Simulation summary

Formula; System; Functional; Remark; Result
elementary step CH₃CH₂CH₃* → CH₃CH₂CH₂* + H* on the Si-terminated ZrSi₂(021) surface, axes c < a < b; -; r2SCAN+rVV10//rev-vdW-DF2; "the same calculation in rev-vdW-DF2 missed its lab check; the barrier may be too low, as DFT didn't follow the whole path"; "forward barrier Ea,fwd, referenced to the adsorbed reactant 1.35 eV; transition-state level on the energy profile, with the gas-phase reactant as zero 1.04 eV"
Al(C₂H₅)I* dissociating to AlI* + C₂H₅* on Al/Cu-terminated η2 CuAl(001) in the b < c < a axis convention; -; rev-vdW-DF2; this method missed its lab check; forward barrier Ea,fwd, referenced to the adsorbed reactant 0.67 eV
decomposition of surface-bound cyclo[CH(SiI)CHCHCHCH] to surface cyclopentadienyl and surface SiI on Mo₅Si₃(110) terminated by Si; -; r2SCAN+rVV10//rev-vdW-DF2; "the same calculation in rev-vdW-DF2 missed its lab check; a bond is so stretched that an adsorbate may be little more than its pieces; the barrier may be far too high, as the path may not begin at the reactant's lowest pose"; forward barrier Ea,fwd, referenced to the adsorbed reactant 1.02 eV
Mo–N(CH₃)₂ bond scission step Mo((CH₃)₃CN)2(N(CH₃)₂)2* → Mo((CH₃)₃CN)2(N(CH₃)₂)* + N(CH₃)₂* on an Mo(110) surface carrying 24.0 B atoms nm⁻²; 1.75 nm² cell; RPBE//rev-vdW-DF2; the search may have missed a lower arrangement of the layer; "forward barrier Ea,fwd, referenced to the adsorbed reactant 0.29 eV; transition-state level on the energy profile, with the gas-phase reactant as zero -0.33 eV; coverage-induced shift of the transition-state energy from its clean-surface value, both relative to the gas phase -0.53 eV"
the reaction Ru(CH2CHCHCH2)(PhEt)* → Ru(CH2CHCHCH)(PhEt)* + H* on Ru(10-15) precovered with 1.2 PhEt per nm²; 1.69 nm² cell, PhEt: ethylbenzene; RPBE//rev-vdW-DF2; an adsorbate's ring lies on the surface, and has nearly left its metal; forward barrier Ea,fwd, referenced to the adsorbed reactant 0.37 eV
Al(C2H5)2(Cp)* ⟶ Al(C₂H₅)₂* + (Cp)* on Al/Ir-terminated IrAl (110); -; rev-vdW-DF2; "this method missed its lab check; an adsorbate's ring lies on the surface, and has nearly left its metal"; forward barrier Ea,fwd, referenced to the adsorbed reactant 0.80 eV
breakup of surface-bound Rh(PF₃) into surface-bound Rh and PF₃ fragments on (111)-oriented rhodium predosed with phosphorus to a surface density of 6.0 atoms/nm²; 1.01 nm² cell; optB88-vdW//rev-vdW-DF2; "the same calculation in rev-vdW-DF2 missed its lab check on clean surfaces' barriers; the barrier may be too high, as the path starts above the reactants' lowest state"; forward barrier Ea,fwd, referenced to the adsorbed reactant 0.80 eV
the reaction Cu(Me-amd)* → Cu* + Me-amd* on Al-terminated θ-CuAl2(001); Me-amd: N,N'-dimethylacetamidinate; RPBE//rev-vdW-DF2; the saddle has no imaginary mode on a rigid slab; "forward barrier Ea,fwd, referenced to the adsorbed reactant 0.42 eV; transition-state level on the energy profile, with the gas-phase reactant as zero -2.99 eV"
the reaction CoCl2* → CoCl* + Cl* on Si-terminated CoSi2(111) precovered with 9.0 Cl per nm²; 1.12 nm² cell; RPBE//rev-vdW-DF2; "the surface itself rearranges; the layer rearranges into a higher form than its reference, and a lower one may exist; an adsorbed state may be short-lived; the saddle has no imaginary mode on a rigid slab; may include a further rebuilding of the surface; the saddle is mainly another motion than the bond's breaking; the reactant is unbound in this method, so this means little"; forward barrier Ea,fwd, referenced to the adsorbed reactant 0.77 eV
CH₃CH* → CH₃* + CH* on the Sc/Si-terminated ScSi(010) surface (lattice parameters c < a < b); -; optB88-vdW//rev-vdW-DF2; the same calculation in rev-vdW-DF2 missed its lab check; forward barrier Ea,fwd, referenced to the adsorbed reactant 0.91 eV
reaction SiCl4* → SiCl3* + Cl* on Si-terminated IrSi(011) (axes b < a < c) precovered with 7.6 Cl per nm²; 1.57 nm² cell; RPBE//rev-vdW-DF2; "the barrier may be too high, as the path starts above the reactants' lowest state; the layer rearranges into a higher form than its reference, and a lower one may exist; the reactant is unbound in this method, so this means little"; forward barrier Ea,fwd, referenced to the adsorbed reactant 3.95 eV
the reaction NiCl2* → NiCl* + Cl* on Al/Ni-terminated NiAl(110) precovered with 22.4 Ni per nm²; 0.94 nm² cell; RPBE//rev-vdW-DF2; "the surface itself rearranges; the layer rearranges into a higher form than its reference, and a lower one may exist; an adsorbed state may be short-lived; the saddle has no imaginary mode on a rigid slab; the program warned about an electronic state; the saddle is mainly another motion than the bond's breaking"; forward barrier Ea,fwd, referenced to the adsorbed reactant 0.72 eV
surface reaction Ta(CH₃O)₄(NH)(ads) → Ta(CH₃OH)(CH₃O)₃N(ads) on N-terminated ε-TaN(10-11); -; RPBE//rev-vdW-DF2; -; forward barrier Ea,fwd, referenced to the adsorbed reactant 1.16 eV
the reaction CoCl2* → CoCl* + Cl* on Co/Si-terminated CoSi(100) precovered with 5.1 I per nm²; 1.17 nm² cell; RPBE//rev-vdW-DF2; "the layer rearranges into a higher form than its reference, and a lower one may exist; the search may have missed a lower arrangement of the layer"; "forward barrier Ea,fwd, referenced to the adsorbed reactant 0.69 eV; transition-state energy relative to the separately adsorbed products 0.54 eV; transition-state level on the energy profile, with the gas-phase reactant as zero 0.46 eV; coverage-induced shift of the transition-state energy from its clean-surface value, both relative to the gas phase 2.57 eV"
elementary step AlHF* → AlF* + H* on D0₂₃-type ZrAl₃(110) with Al termination; -; rev-vdW-DF2; this method missed its lab check; forward barrier Ea,fwd, referenced to the adsorbed reactant 0.36 eV
the reaction CH3C(CH2)CH2* → tmm* + H* on Al/Ru-terminated RuAl(110); tmm: trimethylenemethane; optB88-vdW//rev-vdW-DF2; "the same calculation in rev-vdW-DF2 missed its lab check; a stray imaginary mode, so a lower structure may lie near"; forward barrier Ea,fwd, referenced to the adsorbed reactant 0.66 eV